Relaxed structures from a DFT study of a Si dangling bond (backed by three O) near the interface of SiO2 on Si(001) under 1.5% biaxial compression

They can include metastable forms and reference structures, such as a clean host or a free molecule. Learned potentials proposed many of the starting structures, and made any amorphous part.

A reaction's end (H5O69Si133, net moment 1 μB), relaxed in HSE06:
207
Lattice="10.7253 0 0 0 10.7253 0 0.5164 0.1638 30.357" pbc="T T T"
O 2.785 8.056 0.168
O 8.19 2.666 0.26
Si 4.365 4.039 0.623
Si 1.637 6.975 0.623
Si 3.896 9.172 0.64
Si 1.277 1.286 0.732
Si 7.147 1.517 0.801
Si 9.304 3.726 0.839
Si 7.342 7.254 0.812
Si 9.009 8.96 0.798
Si 2.79 5.309 1.866
Si 2.799 0.035 1.989
Si 8.213 5.432 2.015
Si 0.106 8.075 2.008
Si 5.497 8.082 1.991
Si 5.597 2.722 2.085
Si 0.041 2.575 2.21
Si 8.183 10.676 2.157
Si 4.158 6.646 3.303
Si 4.167 1.363 3.372
Si 1.478 4.02 3.362
Si 6.89 4.093 3.443
Si 9.581 6.688 3.431
Si 1.451 9.424 3.385
Si 6.738 9.415 3.469
Si 9.492 1.247 3.579
Si 2.819 2.693 4.75
Si 2.818 8.023 4.686
Si 5.448 0.041 4.827
Si 8.17 2.695 4.824
Si 0.174 5.346 4.794
Si 5.481 5.382 4.775
Si 8.162 8.039 4.751
Si 0.159 10.677 4.873
Si 4.153 4.029 6.144
Si 1.507 6.713 6.134
Si 4.113 9.367 6.131
Si 1.49 1.353 6.164
Si 6.814 1.37 6.185
Si 9.545 4.012 6.169
Si 6.831 6.715 6.153
Si 9.492 9.348 6.179
Si 0.142 2.671 7.547
Si 5.482 2.706 7.54
Si 2.827 5.375 7.525
Si 8.18 5.356 7.51
Si 0.135 8.018 7.516
Si 5.48 8.059 7.516
Si 2.801 10.714 7.524
Si 8.168 10.732 7.53
Si 4.139 1.348 8.878
Si 9.509 1.337 8.922
Si 1.489 4.02 8.895
Si 6.845 4.029 8.907
Si 4.161 6.715 8.916
Si 9.528 6.679 8.886
Si 1.451 9.377 8.896
Si 6.81 9.405 8.897
Si 8.165 8.028 10.216
Si 2.829 2.686 10.27
Si 8.166 2.684 10.299
Si 10.867 5.339 10.259
Si 5.514 5.37 10.278
Si 2.798 8.056 10.28
Si 10.851 10.711 10.282
Si 5.469 10.765 10.259
Si 1.492 1.335 11.629
Si 1.481 6.664 11.639
Si 6.862 6.712 11.643
Si 4.13 9.441 11.634
Si 9.474 9.352 11.606
Si 6.772 1.374 11.67
Si 4.181 4.023 11.652
Si 9.536 4.024 11.658
Si 5.501 8.097 12.94
Si 8.086 10.669 12.945
Si 10.893 2.667 12.992
Si 2.87 5.365 13.026
Si 8.198 5.369 13.036
Si 10.785 7.963 12.951
Si 5.473 2.73 13.116
Si 2.81 10.762 13.062
Si 9.45 1.291 14.214
Si 4.23 6.785 14.348
Si 1.409 9.297 14.25
Si 1.543 3.986 14.372
Si 6.779 9.372 14.409
Si 4.132 1.377 14.516
Si 6.861 4.103 14.472
Si 9.506 6.692 14.462
Si 10.724 10.586 15.538
Si 8.234 2.636 15.674
Si 10.932 5.322 15.72
Si 2.779 8.064 15.652
Si 5.701 5.68 15.808
Si 8.128 8.054 15.809
Si 5.484 10.729 15.832
Si 2.998 2.909 15.913
O 1.06 0.861 16.281
Si 9.94 3.612 16.92
Si 4.17 4.546 17.018
Si 1.767 6.478 17.025
Si 7.136 1.138 17.089
Si 3.917 9.495 17.07
Si 9.27 9.601 17.069
Si 0.798 1.987 17.414
O 2.314 2.574 17.423
Si 6.806 7.022 17.46
O 2.979 5.53 17.567
O 8.216 10.741 17.596
H 2.998 10.434 17.765
O 4.942 3.965 18.321
H 9.528 4.008 18.274
O 6.629 1.945 18.409
O 1.095 7.127 18.35
O 9.844 8.866 18.413
Si 5.26 8.407 18.596
O 10.978 1.233 18.735
Si 6.205 3.343 19.09
O 7.464 4.366 19.137
O 9.454 6.318 19.148
Si 10.492 7.565 19.133
Si 7.882 5.928 19.343
O 5.863 9.681 19.46
O 4.648 7.39 19.74
Si 10.707 1.245 20.322
O 5.725 3.08 20.591
O 10.933 7.995 20.624
O 9.132 1.177 20.728
O 0.596 2.613 20.876
O 7.627 6.247 20.929
Si 5.512 10.253 20.94
O 0.685 10.636 20.916
O 4.508 0.787 20.968
O 3.16 2.985 21.277
Si 4.457 7.53 21.348
Si 4.605 2.324 21.462
Si 10.778 9.295 21.565
O 6.876 10.748 21.619
O 2.944 7.134 21.728
Si 1.677 3.301 21.838
O 1.442 4.912 21.754
O 4.796 9.057 21.762
O 9.187 9.518 21.785
Si 8.44 0.224 21.851
O 5.428 6.557 22.183
Si 6.931 6.017 22.379
Si 2.246 5.998 22.632
O 6.914 4.463 22.841
O 5.124 2.47 22.989
O 0.779 9.076 22.976
O 8.645 0.848 23.319
O 1.417 2.694 23.308
O 3.386 5.162 23.413
O 7.628 6.855 23.577
Si 6.128 3.433 23.819
O 1.318 6.658 23.765
H 1.865 3.063 24.072
Si 0.653 8.055 24.211
O 9.85 7.761 24.548
O 7.138 2.508 24.66
Si 7.986 1.143 24.754
O 5.289 4.289 24.906
Si 3.857 5.017 24.939
Si 8.449 7.116 24.945
O 7.04 10.626 25.212
O 1.361 8.691 25.493
O 2.719 4.082 25.618
O 3.973 6.456 25.641
O 9.195 1.359 25.799
O 8.646 5.718 25.751
O 7.749 8.18 25.943
O 5.263 8.746 26.067
Si 6.738 9.404 26.231
O 0.739 2.609 26.482
Si 4.406 7.547 26.75
Si 2.082 9.378 26.765
Si 9.967 2.177 26.944
Si 2.016 3.476 26.935
Si 8.839 5.135 27.248
O 9.166 3.549 27.256
O 3.087 8.238 27.38
O 3.075 2.517 27.68
O 5.208 4.091 27.734
O 6.866 9.992 27.741
O 1.635 4.693 27.916
O 5.254 6.759 27.885
O 0.965 9.798 27.861
O 10.055 5.949 27.968
O 5.352 1.402 28.058
O 7.485 5.364 28.085
O 10.102 1.183 28.217
Si 4.523 2.75 28.343
Si 5.919 5.386 28.419
Si 6.098 0.185 28.828
Si 0.575 5.441 28.873
Si 10.798 10.623 28.921
O 1.353 6.626 29.639
O 9.725 9.606 29.581
O 5.034 10.001 29.637
H 7.587 7.177 29.736
O 7.131 0.861 29.856
O 4.389 3.034 29.931
O 10.722 4.383 29.936
O 5.702 5.275 30.029
O 0.958 0.377 30.177
H 2.334 2.44 30.16
